{"compound": "InSb2Se3", "space_group": "P-3m1", "method": "r²SCAN+rVV10", "remark": "only rough, in a semimetal", "ratio of the second-greatest to the greatest of the three principal plasma energies": 0.73}
{"compound": "Ni2Bi3", "space_group": "R-3c", "method": "r²SCAN+rVV10", "ratio of the second-greatest to the greatest of the three principal plasma energies": 0.97, "share of sunlight that a flat surface absorbs [%]": 31, "transmittance of daylight through a film 10 nm thick [%]": 19, "plasmonic quality −ε1/ε2 at 633 nm": 0.38, "reflectance at 633 nm [%]": 64, "contrast of the reflectance between polarisations at 633 nm [points]": 7}
{"compound": "Sm2Cu2Cd", "space_group": "P4/mbm", "method": "r²SCAN", "ratio of the second-greatest to the greatest of the three principal plasma energies": 0.92, "share of sunlight that a flat surface absorbs [%]": 39, "transmittance of daylight through a film 10 nm thick [%]": 37, "plasmonic quality −ε1/ε2 at 633 nm": 0.42, "reflectance at 633 nm [%]": 54, "contrast of the reflectance between polarisations at 633 nm [points]": 2}
{"compound": "A15 Nb3Bi", "method": "r²SCAN", "ratio of the second-greatest to the greatest of the three principal plasma energies": 1, "share of sunlight that a flat surface absorbs [%]": 40, "transmittance of daylight through a film 10 nm thick [%]": 14, "plasmonic quality −ε1/ε2 at 633 nm": 0.00, "reflectance at 633 nm [%]": 57, "contrast of the reflectance between polarisations at 633 nm [points]": 0}
{"compound": "In3Si23", "space_group": "Pm-3n", "method": "r²SCAN", "ratio of the second-greatest to the greatest of the three principal plasma energies": 1, "share of sunlight that a flat surface absorbs [%]": 55, "transmittance of daylight through a film 200 nm thick [%]": 0.00, "plasmonic quality −ε1/ε2 at 555 nm": 0.00, "reflectance at 555 nm [%]": 49, "contrast of the reflectance between polarisations at 555 nm [points]": 0}
{"compound": "Y2AuSn", "space_group": "Amm2", "method": "r²SCAN", "ratio of the second-greatest to the greatest of the three principal plasma energies": 0.54, "share of sunlight that a flat surface absorbs [%]": 50, "transmittance of daylight through a film 200 nm thick [%]": 0.00, "plasmonic quality −ε1/ε2 at 555 nm": 0.02, "reflectance at 555 nm [%]": 48, "contrast of the reflectance between polarisations at 555 nm [points]": 15}
{"compound": "Zr2S", "space_group": "Pnnm", "method": "r²SCAN", "ratio of the second-greatest to the greatest of the three principal plasma energies": 0.65, "share of sunlight that a flat surface absorbs [%]": 43, "transmittance of daylight through a film 10 nm thick [%]": 22, "plasmonic quality −ε1/ε2 at 633 nm": 0.00, "reflectance at 633 nm [%]": 55, "contrast of the reflectance between polarisations at 633 nm [points]": 5}
{"compound": "Mo3Pd2N", "space_group": "P4_132", "method": "r²SCAN", "ratio of the second-greatest to the greatest of the three principal plasma energies": 1, "share of sunlight that a flat surface absorbs [%]": 34, "transmittance of daylight through a film 200 nm thick [%]": 0.00, "plasmonic quality −ε1/ε2 at 555 nm": 0.14, "reflectance at 555 nm [%]": 65, "contrast of the reflectance between polarisations at 555 nm [points]": 0}
{"compound": "Pd6Ag3Sb", "space_group": "P2_1/m", "method": "r²SCAN", "ratio of the second-greatest to the greatest of the three principal plasma energies": 0.87, "share of sunlight that a flat surface absorbs [%]": 36, "transmittance of daylight through a film 10 nm thick [%]": 26, "plasmonic quality −ε1/ε2 at 633 nm": 0.39, "reflectance at 633 nm [%]": 62, "contrast of the reflectance between polarisations at 633 nm [points]": 1}
{"compound": "Ni3InGe2", "space_group": "P6/mmm", "method": "r²SCAN", "ratio of the second-greatest to the greatest of the three principal plasma energies": 0.50, "share of sunlight that a flat surface absorbs [%]": 41, "transmittance of daylight through a film 10 nm thick [%]": 35, "plasmonic quality −ε1/ε2 at 633 nm": 0.42, "reflectance at 633 nm [%]": 62, "contrast of the reflectance between polarisations at 633 nm [points]": 20}
{"compound": "KPd2Pb2", "space_group": "C2/m", "method": "r²SCAN", "ratio of the second-greatest to the greatest of the three principal plasma energies": 0.90, "share of sunlight that a flat surface absorbs [%]": 44, "transmittance of daylight through a film 10 nm thick [%]": 32, "plasmonic quality −ε1/ε2 at 633 nm": 0.31, "reflectance at 633 nm [%]": 53, "contrast of the reflectance between polarisations at 633 nm [points]": 17}
{"compound": "Fe13Sn2", "space_group": "P-1", "method": "r²SCAN", "ratio of the second-greatest to the greatest of the three principal plasma energies": 0.98, "share of sunlight that a flat surface absorbs [%]": 38, "transmittance of daylight through a film 200 nm thick [%]": 0.00, "plasmonic quality −ε1/ε2 at 555 nm": 0.13, "reflectance at 555 nm [%]": 53, "contrast of the reflectance between polarisations at 555 nm [points]": 2}
{"compound": "Pd3Ag5", "space_group": "Cmmm", "method": "r²SCAN+rVV10", "ratio of the second-greatest to the greatest of the three principal plasma energies": 0.99, "share of sunlight that a flat surface absorbs [%]": 35, "transmittance of daylight through a film 10 nm thick [%]": 34, "plasmonic quality −ε1/ε2 at 633 nm": 0.43, "reflectance at 633 nm [%]": 58, "contrast of the reflectance between polarisations at 633 nm [points]": 2}
{"compound": "Pd5Pt2", "space_group": "C2/m", "method": "r²SCAN+rVV10", "ratio of the second-greatest to the greatest of the three principal plasma energies": 0.99, "share of sunlight that a flat surface absorbs [%]": 22, "transmittance of daylight through a film 10 nm thick [%]": 20, "plasmonic quality −ε1/ε2 at 1064 nm": 1.02, "reflectance at 1064 nm [%]": 83, "contrast of the reflectance between polarisations at 1064 nm [points]": 0}
{"compound": "δ-tungsten mononitride", "method": "r²SCAN", "ratio of the second-greatest to the greatest of the three principal plasma energies": 0.96, "share of sunlight that a flat surface absorbs [%]": 25, "transmittance of daylight through a film 10 nm thick [%]": 53, "plasmonic quality −ε1/ε2 at 532 nm": 0.60, "reflectance at 532 nm [%]": 55, "contrast of the reflectance between polarisations at 532 nm [points]": 36}
{"compound": "Ta2Ge", "space_group": "I4/mcm", "method": "r²SCAN+rVV10", "ratio of the second-greatest to the greatest of the three principal plasma energies": 0.76, "share of sunlight that a flat surface absorbs [%]": 45, "transmittance of daylight through a film 10 nm thick [%]": 20, "plasmonic quality −ε1/ε2 at 1550 nm": 0.23, "reflectance at 1550 nm [%]": 70, "contrast of the reflectance between polarisations at 1550 nm [points]": 10}
{"compound": "Ta4AlC3 MAX phase", "method": "r²SCAN", "ratio of the second-greatest to the greatest of the three principal plasma energies": 1, "share of sunlight that a flat surface absorbs [%]": 46, "transmittance of daylight through a film 10 nm thick [%]": 14, "plasmonic quality −ε1/ε2 at 633 nm": 0.00, "reflectance at 633 nm [%]": 56, "contrast of the reflectance between polarisations at 633 nm [points]": 8}
{"compound": "Zr2Se2S", "space_group": "C2/m", "method": "r²SCAN", "ratio of the second-greatest to the greatest of the three principal plasma energies": 0.99, "share of sunlight that a flat surface absorbs [%]": 55, "transmittance of daylight through a film 10 nm thick [%]": 65, "plasmonic quality −ε1/ε2 at 633 nm": 0.00, "reflectance at 633 nm [%]": 29, "contrast of the reflectance between polarisations at 633 nm [points]": 6}
{"compound": "Sc7In3", "space_group": "Immm", "method": "r²SCAN+rVV10", "ratio of the second-greatest to the greatest of the three principal plasma energies": 0.76, "share of sunlight that a flat surface absorbs [%]": 48, "transmittance of daylight through a film 10 nm thick [%]": 34, "plasmonic quality −ε1/ε2 at 633 nm": 0.11, "reflectance at 633 nm [%]": 51, "contrast of the reflectance between polarisations at 633 nm [points]": 7}
{"compound": "AuZn2", "space_group": "I4/mmm", "method": "r²SCAN", "ratio of the second-greatest to the greatest of the three principal plasma energies": 1, "share of sunlight that a flat surface absorbs [%]": 21, "transmittance of daylight through a film 10 nm thick [%]": 34, "plasmonic quality −ε1/ε2 at 633 nm": 2.10, "reflectance at 633 nm [%]": 83, "contrast of the reflectance between polarisations at 633 nm [points]": 9}
{"compound": "TiNiGa", "space_group": "P-62m", "method": "r²SCAN", "ratio of the second-greatest to the greatest of the three principal plasma energies": 0.20, "share of sunlight that a flat surface absorbs [%]": 43, "transmittance of daylight through a film 10 nm thick [%]": 17, "plasmonic quality −ε1/ε2 at 633 nm": 0.00, "reflectance at 633 nm [%]": 59, "contrast of the reflectance between polarisations at 633 nm [points]": 8}
{"compound": "CaAlGe2", "space_group": "P-3m1", "method": "r²SCAN", "ratio of the second-greatest to the greatest of the three principal plasma energies": 1, "share of sunlight that a flat surface absorbs [%]": 57, "transmittance of daylight through a film 200 nm thick [%]": 0.00, "plasmonic quality −ε1/ε2 at 555 nm": 0.00, "reflectance at 555 nm [%]": 46, "contrast of the reflectance between polarisations at 555 nm [points]": 5}
{"compound": "Ca2PrRh", "space_group": "Cmcm", "method": "r²SCAN", "ratio of the second-greatest to the greatest of the three principal plasma energies": 0.98, "share of sunlight that a flat surface absorbs [%]": 43, "transmittance of daylight through a film 10 nm thick [%]": 31, "plasmonic quality −ε1/ε2 at 633 nm": 0.11, "reflectance at 633 nm [%]": 55, "contrast of the reflectance between polarisations at 633 nm [points]": 7}
{"compound": "Sb3AsTe2", "space_group": "C2/c", "method": "r²SCAN+rVV10", "ratio of the second-greatest to the greatest of the three principal plasma energies": 0.84, "share of sunlight that a flat surface absorbs [%]": 10, "transmittance of daylight through a film 200 nm thick [%]": 0.00, "plasmonic quality −ε1/ε2 at 555 nm": 2.72, "reflectance at 555 nm [%]": 88, "contrast of the reflectance between polarisations at 555 nm [points]": 1}
{"compound": "Sc4SiS2", "space_group": "C2/m", "method": "r²SCAN", "ratio of the second-greatest to the greatest of the three principal plasma energies": 0.86, "share of sunlight that a flat surface absorbs [%]": 51, "transmittance of daylight through a film 200 nm thick [%]": 0.00, "plasmonic quality −ε1/ε2 at 555 nm": 0.12, "reflectance at 555 nm [%]": 46, "contrast of the reflectance between polarisations at 555 nm [points]": 7}
{"compound": "Tb3OsCl3", "space_group": "P21/m", "method": "r²SCAN", "remark": "only rough, in a semimetal", "ratio of the second-greatest to the greatest of the three principal plasma energies": 0.49}
{"compound": "SrMg4Pd", "space_group": "Pmma", "method": "r²SCAN", "ratio of the second-greatest to the greatest of the three principal plasma energies": 0.95, "share of sunlight that a flat surface absorbs [%]": 25, "transmittance of daylight through a film 10 nm thick [%]": 33, "plasmonic quality −ε1/ε2 at 300 nm": 0.98, "reflectance at 300 nm [%]": 55, "contrast of the reflectance between polarisations at 300 nm [points]": 9}
{"compound": "L12 TiZn3", "method": "r²SCAN", "ratio of the second-greatest to the greatest of the three principal plasma energies": 1, "share of sunlight that a flat surface absorbs [%]": 44, "transmittance of daylight through a film 10 nm thick [%]": 40, "plasmonic quality −ε1/ε2 at 633 nm": 0.36, "reflectance at 633 nm [%]": 54, "contrast of the reflectance between polarisations at 633 nm [points]": 0}
{"compound": "Fe6AlB2", "space_group": "Immm", "method": "r²SCAN", "ratio of the second-greatest to the greatest of the three principal plasma energies": 0.93, "share of sunlight that a flat surface absorbs [%]": 39, "transmittance of daylight through a film 10 nm thick [%]": 22, "plasmonic quality −ε1/ε2 at 532 nm": 0.131, "reflectance at 532 nm [%]": 55, "contrast of the reflectance between polarisations at 532 nm [points]": 7}
{"compound": "Ta13W3", "space_group": "Amm2", "method": "r²SCAN+rVV10", "ratio of the second-greatest to the greatest of the three principal plasma energies": 0.97, "share of sunlight that a flat surface absorbs [%]": 34, "transmittance of daylight through a film 10 nm thick [%]": 32, "plasmonic quality −ε1/ε2 at 1064 nm": 3.16, "reflectance at 1064 nm [%]": 91, "contrast of the reflectance between polarisations at 1064 nm [points]": 2}
{"compound": "LaMg4Zn2", "space_group": "P4_2/mnm", "method": "r²SCAN", "ratio of the second-greatest to the greatest of the three principal plasma energies": 0.88, "share of sunlight that a flat surface absorbs [%]": 29, "transmittance of daylight through a film 10 nm thick [%]": 25, "plasmonic quality −ε1/ε2 at 633 nm": 0.97, "reflectance at 633 nm [%]": 75, "contrast of the reflectance between polarisations at 633 nm [points]": 0}
{"compound": "CaTaB4", "space_group": "Pbam", "method": "r²SCAN", "ratio of the second-greatest to the greatest of the three principal plasma energies": 0.82, "share of sunlight that a flat surface absorbs [%]": 56, "transmittance of daylight through a film 10 nm thick [%]": 33, "plasmonic quality −ε1/ε2 at 633 nm": 0.00, "reflectance at 633 nm [%]": 39, "contrast of the reflectance between polarisations at 633 nm [points]": 11}